- (0001)-oriented alpha-quartz SiO₂ substrate with 9.7 geminal surface hydroxyls per nm², ordered monolayer of the aminosilane C11H19NSi (O-H* + R-SiMe2(NMe2) → O-SiMe2R* + HNMe2, R = benzyl), 1.95 molecules per square nanometre, with 2 in the computational cell: optB88-vdW on rev-vdW-DF2 geometries (remark: not checked against measurements) reaction energy per molecule relative to the uncoated surface and gas-phase molecules (negative = favorable) -1.10 eV
- reaction of H₃PO₄ with Ti(OH)₃–OTi(OH)₃ (model compound for TiO₂) that cleaves the Ti–O linkage in aqueous solution, microsolvated by 2 extra waters, 1 mol/L etchant, metal binds the entering ligand first: PBE0-D3(BJ)/SMD//B3LYP-D4 (remark: this method missed its lab check; the change with temperature is unreliable; B3LYP-D4 and ωB97M-V disagree, so the saddle may be misplaced; the metal has fewer neighbors than in many solids, so may react far more easily than its film; the metal may hold too few waters; ωB97M-V's barriers on metals are below measured ones; forms with a further bridge, which can be much lower, were left out) log10(k_Eyring/s⁻¹) per bond at 80 °C with 1 mol/L etchant 4.7, log10(k_Eyring/s⁻¹) per bond at 160 °C with 1 mol/L etchant 6.3
- hydroxylated α-Al2O3(0001), with 15.3 bridging OH per nm², C atom (in a molecule with no bond to the surface; bonded to H and 2 C; one of 4 alike) of intact adsorbed benzotriazole, coverage 0.73 per nm²: PBEsol ΔSCF on r²SCAN+rVV10 geometries (remark: not checked against measurements) core-level C 1s binding-energy shift (relative to C bonded to H and 2 C in gaseous benzotriazole, a mean over 4 such atoms) -1.11 eV
- V_N–H complex near the Si₃N₄/polar GaN interface, GaN(0001)/a-Si₃N₄, Ga face, interface 1, distance 5.1 Å into a-Si₃N₄: r²SCAN (remark: one site in one model; one charge is only metastable; the passivant doesn't stay bonded at the defect; includes a wider rearrangement of the stack; its rebonding leaves an atom further out short of a bond; its depth differs with its charge; the same calculation in HSE06 missed its lab check) energy of the +1/0 transition level relative to the valence-band edge of GaN 2.48 eV
- Ga₂O₃ (amorphous), O atom (bonded to 3 Ga; 3.41 Å from the defect) at interstitial H (charge +1; as a hydroxyl; nearest metals Ga at 2.4 Å, Ga at 2.5 Å, Ga at 2.5 Å, Ga at 2.6 Å and Ga at 3.0 Å): LAK on r²SCAN geometries (remark: such values missed their lab check; a learned potential made the glass) NQCC C_Q for ¹⁷O 4.91 MHz
- atomic H adsorbed on Al-terminated Al₃Ti(110) precovered with 17.1 H per nm², slab cell with a surface area of 1.4 nm²: r²SCAN+rVV10//rev-vdW-DF2 (remark: the same calculation in rev-vdW-DF2 missed its lab check on clean surfaces; the search may have missed a lower arrangement of the layer) formation energy with H₂(g) as the reference state -0.09 eV, adsorption energy penalty vs. the clean surface (positive = weaker binding) 0.10 eV
- ZB InP, Ir on the In site (Ir_{In}), energetically preferred configuration in each charge state: HSE relaxation volume for q = +1, EF at the VBM -15.1 Å^3, relaxation volume in charge state +1 with the Fermi level at the conduction band minimum -0.9 Å^3, lowest (most negative or least positive) strain derivative of the formation energy among defect orientations, (001) biaxial tension, charge state +1, Fermi level at the valence band maximum 26 meV/%, max. slope of formation energy vs. (001) biaxial tensile strain across orientational variants of the defect, q = +1, EF = VBM 78 meV/%, strain derivative of the defect formation energy for uniaxial stress along [110] (tensile strain positive), charge state +1, EF at the VBM, minimum over defect orientations -15 meV/%, formation energy change per unit tensile strain under [110] uniaxial stress, highest value over orientations, q = +1, EF at the valence band maximum 41 meV/%
- IrSi [Pnma], Pt on the Si site (Pt_{Si}), Δμi ≤ 0 and vacancy E_f ≥ 0 as the only bounds on the rich limits, no limits from other compounds: PBEsol on r²SCAN geometries (remark: not checked against measurements) Pt impurity formation energy in the Ir-rich limit, referenced to bulk Pt 1.55 eV, Pt impurity formation energy in the Si-rich limit, referenced to bulk Pt 3.00 eV
- short-circuited CoSi₂(001)/HfO₂(001)/CoSi₂(001) capacitor with a ferroelectric Pca2_1 film and Co-terminated electrodes, 8 cation planes thick, fluorite-type CoSi2 strained to fit the film, abrupt single-domain model, polarization counted from cubic fluorite, polarized from bottom to top, with one O moved from the film's outermost layer into the electrode at the bottom interface, one per 52 Å², neutral cell, planes counted from the interface that the polarization points away from: r²SCAN+rVV10 (remark: not checked against measurements; the electrode is strained by up to 5.6%) PDOS of cation plane 7 at the Fermi level 0.0096 per eV per cation, PDOS of cation plane 8 at the Fermi level 0.16 per eV per cation
- wurtzite GaN [P6₃mc], As–Li defect pair (As_{N}–Li_{Ga}), energetically preferred configuration in each charge state: HSE (remark: not checked against measurements) defect relaxation volume for q = 0 9.6 Å^3, slope of the defect formation energy versus biaxial strain in the (001) plane (tensile positive) for charge state 0 -56 meV/%, rate of change of the formation energy with uniaxial-stress tensile strain along [100], q = 0, lowest value over orientations -98 meV/%, strain derivative of the defect formation energy for uniaxial stress along [100] (tensile strain positive), charge state 0, maximum over defect orientations 127 meV/%
- Mn adatom on Nb(110): RPBE (remark: the same calculation in r2SCAN+rVV10 missed its lab check on metal adatoms) E_ads (vs. isolated atom, negative = bound) -2.649 eV
- Sc-doped monoclinic HfO₂ (P21/c) with Sc on 6.25% of cation sites and charge-compensating vacancies on 1.56% of O sites, coherent with the (111) plane of the polar phase at +2% biaxial strain, in its own most stable orientation, one SQS supercell (Hf₃₀Sc₂O₆₃): HSE06 on r²SCAN+rVV10 geometries (remark: not checked against measurements) HOMO offset relative to the polar Pca2_1 film, with levels aligned at the anions -0.20 eV, conduction-band offset relative to the polar Pca21 film (anion-aligned) -0.08 eV
- bare Si(100) slab with p(2×2) dimer buckling, N atom (bonded to 2 C and Zr; one of 2 alike) of intact adsorbed Zr(NEtMe)4, adsorbed at an areal density of 0.42/nm²: HSE06 ΔSCF on r²SCAN+rVV10 geometries (remark: its lab check passed, but had no case like this; partly dissociated, with a bond stretched by over 18%) N 1s binding energy (referenced to the vacuum level of the adsorbate-free surface, calibrated to one measured line) 402.86 eV
- an As vacancy with added F near the interface of Al2O3 on cation-terminated In0.5Ga0.5As(001), 4.9 Å into the In0.5Ga0.5As from interface 1, the upper cation-terminated (001) face of In0.5Ga0.5As against Al2O3: HISS (remark: one site in one model; includes a wider rearrangement of the stack; not checked against measurements) F binding energy at fixed charge state q = +2 (free-atom reference, positive = bound) 5.74 eV, F binding energy at fixed charge state q = +1 (free-atom reference, positive = bound) 4.47 eV, F binding energy at fixed charge state q = 0 (free-atom reference, positive = bound) 5.07 eV, F BE w.r.t. isolated atom (Fermi level at In₀.₅Ga₀.₅As VB maximum, positive = bound) 5.34 eV, binding energy relative to an isolated F atom with the Fermi level at midgap of In₀.₅Ga₀.₅As (positive = bound) 4.92 eV, fluorine binding energy referenced to the isolated atom in the n-type limit (Fermi energy at the CBM of In₀.₅Ga₀.₅As, positive if favorable) 4.83 eV
- gaseous SiH2(OiPr), name: dihydrido(isopropoxo)silicon: binary-encounter-Bethe (BEB) theory on G0W0 levels//ωB97X-D3(BJ) (remark: not checked against measurements) total cross section for ionization by electron impact at 70 eV 14.4 Å², total cross section for ionization by electron impact at 100 eV 14.0 Å², total cross section for ionization by electron impact at 200 eV 11.0 Å², total cross section for ionization by electron impact at 500 eV 6.41 Å², total cross section for ionization by electron impact at 1000 eV 3.87 Å²
- Ti2N [P42/mnm], B migration by the interstitial mechanism, at the highest saddle for diffusion in three dimensions, B next to 6 Ti, host N displaced off the lattice sites: r²SCAN B LVM energy (lowest of 3 modes, fixed host) 54 meV, second-lowest of the three local vibrational mode energies of B (host atoms fixed) 68 meV, highest of the three localised-mode energies of boron (frozen host) 97 meV
- In-Zn-O in the amorphous phase (In:Zn at. ratio 5:1), O atom (bonded to 4 In; 2.80 Å from the defect) at an O vacancy (charge 0; the missing O was bonded to 3 In and 1 Zn; nearest metals In at 2.0 Å, In at 2.2 Å, In at 2.5 Å, Zn at 3.3 Å and In at 3.5 Å): r²SCAN (remark: not checked against measurements; a learned potential made the glass; it may ionize in a larger cell; with the core hole its sign may differ) initial-state chemical shift of the O 1s binding energy from its mean in the defect-free film 0.57 eV, O 1s binding energy shift in the initial-state approximation, relative to the same atom without the defect 0.13 eV
- perovskite CaTiO3 with 4 Na for Ca and 4 Nb for Ti in 8 formula units, one quasi-random cell, stress-free, space group P1, pseudocubic axes a ≤ b ≤ c, single domain at 0 K and fixed strain: r²SCAN+rVV10 with PBEsol's Born charges and ε∞ (remark: this method missed its lab check; the perovskite cell's tilts and polarity may come from its cation order; the cell is polar, so this may be a frozen ferroelectric's response; its force constants are noisier than usual; r2SCAN+rVV10 overestimates undoped CaTiO3's permittivity) mean zero-frequency dielectric permittivity ε(0) 132, static κ along the a axis 163, static εr along b 116, static dielectric tensor component εcc 118
- reaction of HF with Ge(SiH₃)(OH)₂–SiH₃ (model compound for SiGe) that cleaves the Ge–Si linkage in aqueous solution, with 1 more explicit water and 1 M etchant, direct path bypassing any adduct: DLPNO-CCSD(T)/CBS//B3LYP-D4 plus ωB97M-V/SMD solvation (remark: this method missed its lab check) Gibbs energy change ΔG for forming the prereaction complex from the separated reactants at 25 °C 21.0 kJ mol⁻¹, ΔG(separated reactants → TS, 25 °C) for concerted Ge–F formation, Ge–Si cleavage and H transfer 203.5 kJ mol⁻¹, Gibbs free energy change from the separated reactants to the product complex at 25 °C -18.7 kJ mol⁻¹
- Ti substituting for Ni at the (111) twin boundary in MnP-type NiSi, 0.88 solute atoms per nm²: RPBE (remark: not checked against measurements) segregation energy relative to the equivalent site in bulk NiSi (negative if bound), most stable site -1.31 eV
- non-crystalline In–Ga–Zn oxide with [In]:[Ga]:[Zn] = 3:1:1, O atom (bonded to 2 In and 1 Ga; 2.77 Å from the defect) at an O vacancy holding one H (charge +1; as H on metal; the missing O was bonded to 3 In and 1 Zn; nearest metals In at 2.1 Å, In at 2.2 Å, Zn at 2.2 Å, In at 2.4 Å and Ga at 2.9 Å): r²SCAN (remark: not checked against measurements; a learned potential made the glass; without the cell's charged background, about 0.2 eV higher per unit of positive charge; with the core hole its sign may differ) initial-state chemical shift of the O 1s binding energy from its mean in the defect-free film 0.32 eV, O 1s binding energy shift in the initial-state approximation, relative to the same atom without the defect 0.35 eV
- otherwise clean Ge(001)-(2×1) surface, reaction CH3* + H* → CH4(g) (recombinative desorption) at neighbouring atoms of two dimers in one row (Ge-CH3 and Ge-H), in-plane supercell area 2.56 nm²: rev-vdW-DF2//r²SCAN+rVV10 (remark: r2SCAN+rVV10 missed its lab check on barriers) ΔE‡ 2.49 eV, Eb,rev referenced to the adsorbed products 2.18 eV
- the gas-phase protolysis Pt(CH3)3Cp + HBr → Pt(CH3)2CpBr + CH4: PBE0-D3(BJ)//ωB97X-D3(BJ) (remark: the same calculation in ωB97M-V missed its lab check on activation energies) relative enthalpy ΔH of the singlet TS in step 2 of 2 at 298 K (separated reactants as zero) 92.7 kJ mol⁻¹
- elementary step Si₂H₆* → SiH₃SiH₂* + H* on the Si termination of Mo₃Si(110) at 8.9 nm⁻² Cl precoverage, slab cell with a surface area of 1.35 nm²: r²SCAN+rVV10//rev-vdW-DF2 (remark: the same calculation in rev-vdW-DF2 missed its lab check on clean surfaces' barriers; the layer rearranges into a higher form than its reference, and a lower one may exist; no saddle, and the path may rise further) maximum energy along the proposed path relative to the separately adsorbed products 0.58 eV, maximum energy along the proposed reaction path, relative to the gas-phase reactant 0.74 eV
- CoH(PF₃)₄* → Co(PF₃)₄* + H* on the Si-terminated CoSi₂(111) surface with 4.0 CH₃/nm² preadsorbed, slab cell with a surface area of 1.49 nm²: harmonic transition-state theory on RPBE//rev-vdW-DF2 (remark: the saddle has no imaginary mode on a rigid slab; may be too fast, as any rise to the separated fragments isn't counted) common logarithm of the reaction probability per surface collision from the gas phase at 300 °C, layer blocking not included -16.3
- orthorhombic Hf₀.₅Zr₀.₅O₂(100)/amorphous SiO₂ stack, Zr atom (bonded to 7 O at 2.05 to 2.45 Å; 2.4 Å from the defect's centre; 4.2 Å into the orthorhombic Hf0.5Zr0.5O2 from the interface) at an O vacancy (charge +2; 3.0 Å into the orthorhombic Hf0.5Zr0.5O2 from the interface) in a stack: r²SCAN ΔSCF on HSE06 geometries (remark: atoms' shifts narrowly missed their lab check; one small model of the interface; the alloy is an ordered stand-in) Zr 3d core-level shift from the average line within undefected orthorhombic-phase Hf₀.₅Zr₀.₅O₂ 0.48 eV
- an adatom of Cr on free-standing monolayer InSe: HSE (remark: a hybrid suits the metal reservoir poorly; not checked against measurements) uncharged-defect formation energy (μ_Cr from bulk bcc Cr) 1.84 eV
- gaseous SePhCl, name: chloro(phenyl)selenium: ωB97X-D3(BJ) Se Hirshfeld charge 0.10 e, q_Hirshfeld(C6H5) 0.03 e, Cl Hirshfeld charge -0.13 e
- Cu at the Σ3 (111)[1-10] symmetric tilt grain boundary in bcc W, one solute atom per 0.70 nm²: GGA-PBEsol (remark: the same calculation in r2SCAN missed its lab check) solute binding energy at the most stable site relative to a substitutional site in bulk W, negative if bound -1.30 eV
- rutile SnO₂, clean (110) surface, ordered monolayer of the amine C18H39N (R-NH2 → RNH2*, R = octadecyl), 4.66 molecules per square nanometre, with 2 in the computational cell: optB88-vdW on rev-vdW-DF2 geometries (remark: this kind of calculation missed its lab check; sensitive to the slab's thickness; such changes were mostly too negative; not every molecule is bonded to the surface) ΔWF upon coating (vacuum-level offset, band bending not included) -2.21 eV
- amorphous In-Ga-Zn oxide (In:Ga:Zn = 3:2:1), In atom (bonded to 6 O; 3.98 Å from the defect) at an O vacancy holding one H (charge +1; as H on metal; the missing O was bonded to 1 In, 1 Ga and 2 Zn; nearest metals Ga at 1.9 Å, Zn at 2.3 Å, In at 2.5 Å, Zn at 2.6 Å and Ga at 3.2 Å): HSE06 on r²SCAN geometries (remark: such values missed their lab check, which had only other elements; a learned potential made the glass; includes a lasting rearrangement of the glass; the sign means little, as η is near 1) ¹¹⁵In quadrupolar coupling constant C_Q 178 MHz
- Al3Nb [I4/mmm], interstitial O next to a vacancy of Al, vacancy on the 2b Al site, D022 structure: PBEsol + defect scattering theory (remark: not checked against measurements; only the initial slope, as a whole at.% may add far less) isotropic average of the dilute-limit defect resistivity per at.% 494 μΩ cm per at.%